When the hexagonal MgTi5(11-20) surface [P-6m2] (4.4 Å film) is calculated with DFT-r2SCAN, the surface energy per unit area is 1.8 J m-2.